DFT results

Compound, Symmetry, Method, Result
Fe₄Ni₁₅As, No. 123, r²SCAN, minimum Ni–Ni interatomic distance 2.47 Å; shortest Fe–Ni bond length 2.48 Å; shortest Ni–As bond length 2.49 Å
ScCrB4, Pbam, r²SCAN, minimum B–B interatomic distance 1.71 Å; shortest Cr–B bond length 2.22 Å; shortest Sc–B bond length 2.51 Å
Sr₂MgPt₂, No. 71, r²SCAN, shortest Mg–Pt bond length 2.70 Å; shortest Sr–Pt bond length 3.21 Å
RuBrF4, P1, r²SCAN+rVV10, shortest Ru–F bond length 1.83 Å; minimum Br–Br interatomic distance 2.35 Å
ZnCo₃O₇, No. 148, r²SCAN+U, shortest Co–O bond length 1.82 Å; shortest Zn–O bond length 1.94 Å
MgTiIrCu, No. 216, r²SCAN, shortest Mg–Cu bond length 2.66 Å; shortest Ti–Ir bond length 2.66 Å
LiLa₃GeS₇, No. 173, r²SCAN, shortest Ge–S bond length 2.18 Å; shortest Li–S bond length 2.62 Å; shortest La–S bond length 2.88 Å
YVMnSi₂, No. 119, r²SCAN, minimum Si–Si interatomic distance 2.39 Å; shortest Mn–Si bond length 2.48 Å; shortest V–Si bond length 2.48 Å; shortest Y–Si bond length 3.04 Å
MnRuBe₄, No. 216, r²SCAN, minimum Be–Be interatomic distance 2.14 Å; shortest Mn–Be bond length 2.52 Å; shortest Ru–Be bond length 2.52 Å
KMgBi, No. 129, r²SCAN+rVV10, shortest Mg–Bi bond length 2.98 Å; shortest K–Bi bond length 3.65 Å
Nb4Au2CN, P-3m1, r²SCAN, shortest Nb–N bond length 2.15 Å; shortest Nb–C bond length 2.18 Å; shortest Nb–Au bond length 2.89 Å
YRhSi, No. 14, r²SCAN, shortest Rh–Si bond length 2.35 Å; shortest Y–Rh bond length 2.96 Å
Ba₂CmO₄, No. 55, r²SCAN, closest curium–oxygen separation 2.10 Å; shortest Ba–O bond length 2.63 Å
Ca2RhAl3, R-3m, r²SCAN, shortest Rh–Al bond length 2.74 Å; shortest Ca–Al bond length 3.19 Å
Ag₂Zn₃Al₃, No. 12, r²SCAN, minimum Zn–Zn interatomic distance 2.59 Å; shortest Ag–Al bond length 2.67 Å; minimum Al–Al interatomic distance 2.70 Å
Ba₅Au, No. 8, r²SCAN, shortest Ba–Au bond length 3.29 Å; minimum Ba–Ba interatomic distance 4.27 Å
Ta₂Pt₃Zn, No. 123, r²SCAN, shortest Pt–Zn bond length 2.69 Å; shortest Ta–Pt bond length 2.80 Å; minimum Pt–Pt interatomic distance 2.83 Å
Li₂AcPO, No. 63, r²SCAN, shortest Li–O bond length 1.93 Å; shortest Li–P bond length 2.48 Å; shortest Ac–O bond length 2.73 Å
LaUPu2O8, Pmmm, r²SCAN+U, shortest U–O bond length 2.20 Å; shortest Pu–O bond length 2.29 Å; shortest La–O bond length 2.46 Å
Tb₂Cu(SO₄)₂(TeO₃)₂, No. 2, r²SCAN+U, shortest S–O bond length 1.46 Å; shortest Te–O bond length 1.89 Å; shortest Cu–O bond length 1.94 Å; shortest Tb–O bond length 2.28 Å
Ba₈Pd₂Pt₃, No. 12, r²SCAN, shortest Ba–Pt bond length 3.05 Å; shortest Ba–Pd bond length 3.19 Å
C33H24N4, P1, r²SCAN+rVV10, shortest C–H bond length 1.08 Å; shortest C–N bond length 1.28 Å; minimum C–C interatomic distance 1.36 Å
Cs2TlGaF6, Fm-3m, r²SCAN, shortest Ga–F bond length 1.90 Å; shortest Tl–F bond length 2.68 Å; shortest Cs–F bond length 3.26 Å
AuTl₂, No. 140, r²SCAN, minimum Au–Au interatomic distance 2.85 Å; shortest Au–Tl bond length 3.12 Å
Mn₃Rh₃Pt₂, No. 65, r²SCAN, shortest Mn–Rh bond length 2.66 Å; shortest Mn–Pt bond length 2.70 Å; shortest Rh–Pt bond length 2.70 Å
Cd₇(HPO₄)₂(PO₄)₂(SeO₃)₂, No. 14, r²SCAN, shortest H–O bond length 1.00 Å; shortest P–O bond length 1.52 Å; shortest Se–O bond length 1.69 Å; shortest Cd–O bond length 2.17 Å
Mn2ZnGe, P4/mmm, r²SCAN, shortest Mn–Ge bond length 2.68 Å; shortest Mn–Zn bond length 2.68 Å
C₁₂H₈MnN₂Se₃Sn, No. 2, r²SCAN+rVV10, shortest H–C bond length 1.08 Å; shortest N–C bond length 1.33 Å; minimum C–C interatomic distance 1.36 Å; shortest N–Mn bond length 2.22 Å; shortest Sn–Se bond length 2.48 Å
Ca₃PdGa₂, No. 62, r²SCAN, shortest Pd–Ga bond length 2.56 Å; shortest Ca–Pd bond length 2.96 Å
CoRh₅Ga₄, No. 123, r²SCAN, shortest Rh–Ga bond length 2.54 Å; shortest Co–Rh bond length 2.60 Å
YCuIn, No. 189, r²SCAN, shortest Cu–In bond length 2.72 Å; shortest Y–Cu bond length 2.98 Å
Pd₇InBi₂P₂, No. 139, r²SCAN, shortest Pd–P bond length 2.31 Å; shortest Pd–In bond length 2.79 Å; shortest Pd–Bi bond length 2.85 Å